Formula	Symmetry	Case	Theory	Remark	Result
orthorhombic SnInF5	Immm, #71	ε_biax = +1.5% in the (001) plane, all other strains zero	DFT-PBEsol	-	elastic strain energy 2.690 meV/atom; mean in-plane stress σ_∥ (positive = tensile) 1.345 GPa
trigonal BiTlMgCl6	P312, #149	-2.4% (11-20) biaxial strain	r2SCAN+rVV10+SOC	-	elastic strain energy 1.807 meV/atom; mean in-plane stress σ_∥ (positive = tensile) -0.395 GPa
Ba3Ti2S6	I4/mmm	+1% biaxial strain in the (001) plane	MACE-MPA-0 (machine-learned potential)	-	elastic strain energy 1.517 meV/atom; mean in-plane stress σ_∥ (positive = tensile) 0.915 GPa
PbSnSSe	R3m	+2.4% biaxial strain in the (0001) plane, other dimensions held	SOGGA	-	elastic strain energy 11.19 meV/atom; mean in-plane stress σ_∥ (positive = tensile) 2.828 GPa
rhombohedral Au3RbSi	R3m, #160	+0.5% (11-20) biaxial strain	DFT (r2SCAN)	-	elastic strain energy 0.345 meV/atom; mean in-plane stress σ_∥ (positive = tensile) 0.469 GPa
triclinic Bi3AgS6	P-1, #2	-1.6% axial strain in the [010] direction	DFT-PBEsol	-	elastic strain energy 1.233 meV/atom; uniaxial tensile stress (negative in compression) -1.054 GPa
tetragonal B2AsSb	P-4m2, #115	shear strain of +1.5% between the [100] and [001] directions	DFT-PBEsol	-	elastic strain energy 1.319 meV/atom; shear stress component 1.790 GPa
SnCSi	Imm2	+2.4% biaxial strain in the (001) plane	CHGNet 0.3.0 (machine-learned potential)	-	elastic strain energy 5.839 meV/atom; mean in-plane stress σ_∥ (positive = tensile) 2.329 GPa
monoclinic ordered BiSeI0.5Br0.5	Pm, #6	+2.4% axial strain in the [001] direction	MACE-MPA-0+D3(BJ) (machine-learned potential)	-	elastic strain energy 1.752 meV/atom; uniaxial tensile stress (negative in compression) 0.695 GPa
zinc-blende BeS	-	-1% (111) biaxial strain	WC	-	elastic strain energy 2.301 meV/atom; mean in-plane stress σ_∥ (positive = tensile) -2.403 GPa
trigonal Zn2MgN2	P-3m1, #164	+2% (0001) biaxial strain	DFT (r2SCAN)	-	elastic strain energy 7.725 meV/atom; mean in-plane stress σ_∥ (positive = tensile) 5.655 GPa
NiCuSn4	P4/mmm	+3.6% shear strain between [110] and [001]	HSE12s	doubtful	elastic strain energy 2.034 meV/atom
tetragonal SnAg2BeTe4	I-42m, #121	shear strain of +1.5% between the [100] and [001] directions	PET-OMAD-S (machine-learned potential)	-	elastic strain energy 0.438 meV/atom; shear stress component 0.311 GPa
HgTl2PbCl4	C2/m	-1% biaxial strain in the (100) plane	DFT-PBEsol	-	elastic strain energy 0.481 meV/atom; mean in-plane stress σ_∥ (positive = tensile) -0.261 GPa
zinc-blende InP	F-43m	-1% biaxial strain in the (110) plane	Vashishta (force field)	-	elastic strain energy 1.949 meV/atom; mean in-plane stress σ_∥ (positive = tensile) -1.239 GPa
tetragonal ordered Mg0.5Zn0.5Te	P-4m2, #115	-2.4% axial strain in the [001] direction	DFT-PBEsol	-	elastic strain energy 1.777 meV/atom; uniaxial tensile stress (negative in compression) -0.717 GPa